Formula	Case	Method	Remark	gas-phase electronic contribution to ΔG‡ at 25 °C [kJ/mol]	Contribution of implicit solvation to the free energy of activation at 25 °C [kJ/mol]	ZPE correction to the activation free energy at 25 °C [kJ/mol]	ΔH_therm contribution to ΔG‡(25 °C) [kJ/mol]	-TΔS term in the Gibbs free energy barrier at 25 °C [kJ/mol]
aqueous cleavage of the Zn-O bond of Zn(OH)(H2O)2-OIn(OH)2(H2O) (a cluster model of an oxide of In, Ga, Zn or Sn, such as IGZO or ITO) by H2O2 (keeping its O-O bond)	3 additional explicit water molecules, 1 M etchant, pathway in which the metal first binds the incoming group	ωB97M-V/SMD//B3LYP-D4	this method missed its lab check; the metal has fewer neighbors than in many solids, so may react far more easily than its film; the metal may hold too few waters; ωB97M-V's barriers on metals are below measured ones; forms with a further bridge, which can be much lower, were left out	25.0	9.1	-4.3	-0.9	3.0
Si–O bond cleavage by aqueous F⁻ in Si(OH)3-OGe(OH)3 (a cluster model of SiGe oxide)	3 extra explicit H2O, [etchant] = 1 M, associative pathway	ωB97M-V/SMD//B3LYP-D4	this method missed its lab check	-115.3	78.3	19.3	-9.1	77.3
the aqueous cleavage of the Si-O bond of Si(OH)3-OC2H5 (a cluster model of deposited SiO2) by HF2⁻	3 further explicit waters, etchant at 1 mol/L, associative path	ωB97M-V/SMD//B3LYP-D4	this method missed its lab check	-102.7	69.4	16.2	-7.4	71.4
aqueous cleavage of the Si-N bond of SiF3-NHSiH3 (a cluster model of silicon nitride) by NH2OH (by its O)	3 extra explicit H2O, [etchant] = 1 M, associative pathway	ωB97M-V/SMD//B3LYP-D4	this method missed its lab check; another path, with a much lower barrier, may be taken instead; ωB97M-V's Si-N barriers are far below those from measured etch rates	67.8	-33.2	-1.6	-0.8	2.2
the aqueous cleavage of the Si-N bond of Si(NH2)2F-NHSiH3 (a cluster model of silicon nitride) by HF	3 further explicit waters, etchant at 1 mol/L, associative path	ωB97M-V/SMD//B3LYP-D4	this method missed its lab check; probably overstates the barrier, as another protonated group would leave first; another path, with a much lower barrier, may be taken instead; ωB97M-V's Si-N barriers are far below those from measured etch rates	55.7	3.2	-9.1	-5.0	10.9
breaking of the Ga-O bond in a cluster model of Ga2O3, GaF2(H2O)-OGa(OH)2(H2O), by aqueous H2O2 along a pathway that preserves the latter's O-O bond	3 additional explicit water molecules, 1 M etchant, pathway in which the metal first binds the incoming group	ωB97M-V/SMD//B3LYP-D4	this method missed its lab check; the metal has fewer neighbors than in many solids, so may react far more easily than its film; the metal may hold too few waters; ωB97M-V's barriers on metals are below measured ones; forms with a further bridge, which can be much lower, were left out	73.3	-32.2	1.3	-5.0	11.3
wet-chemical oxidation by aqueous HO2⁻ of the Ge-H bond in Ge(GeH3)3-H (cluster model for germanium)	microsolvated by 3 additional waters, 1 mol/L etchant, concerted oxidation	ωB97M-V/SMD//B3LYP-D4	this method missed its lab check; probably too high, as this functional overestimates saddles with a long O-O bond; ωB97M-V's barriers for Ge and SiGe are far above those from measured etch rates	42.7	39.6	-4.7	3.6	46.5
H3PO4 attack on a Si(OH)3-N(CH3)2 cluster representing SiCN with Si–N bond rupture in aqueous medium	3 extra explicit H2O, [etchant] = 1 M, associative pathway	ωB97M-V/SMD//B3LYP-D4	this method missed its lab check; ωB97M-V's Si-N barriers are far below those from measured etch rates	22.0	16.8	-8.4	0.4	-1.3
rupture of the Si–N linkage of Si(NH2)3-N(SiH3)2, a molecular model of silicon nitride, by F⁻ together with NH4⁺ in aqueous medium	associative route in 1 M pre-associated etchant with 3 extra explicit solvent waters	ωB97M-V/SMD//B3LYP-D4	this method missed its lab check; probably overstates the barrier, as another protonated group would leave first; ωB97M-V's Si-N barriers are far below those from measured etch rates	72.4	6.5	-6.9	0.3	-2.4
the aqueous oxidation of the Si-H bond of SiH(SiH3)2-H (a cluster model of silicon) by H2O2 with HF	3 further explicit waters, etchant at 1 mol/L, its parts already together, one-step oxidation	ωB97M-V/SMD//B3LYP-D4	this method missed its lab check; B3LYP-D4 and ωB97M-V disagree, so the saddle may be misplaced; probably too high, as this functional overestimates saddles with a long O-O bond	111.7	18.3	-9.3	3.5	41.8
aqueous cleavage of the Sn-O bond of Sn(CH3)(OH)2-OSn(OH)2CH3 (a cluster model of a tin-oxo resist) by HF2⁻	3 additional explicit water molecules, 1 M etchant, pathway in which the metal first binds the incoming group	ωB97M-V/SMD//B3LYP-D4	this method missed its lab check; the metal has fewer neighbors than in many solids, so may react far more easily than its film; the metal may hold too few waters; ωB97M-V's barriers on metals are below measured ones; forms with a further bridge, which can be much lower, were left out	62.0	-22.5	-6.3	0.8	-3.0
wet-etch reaction in which liquid water breaks the Ge-Ge bond of germanium modeled as a Ge(GeH3)F2-GeH3 cluster	direct pathway with no adduct intermediate, in pure water, 3 extra water molecules treated explicitly	ωB97M-V/SMD//B3LYP-D4	this method missed its lab check; ωB97M-V's barriers for Ge and SiGe are far above those from measured etch rates	125.9	-27.0	-0.1	-1.2	46.1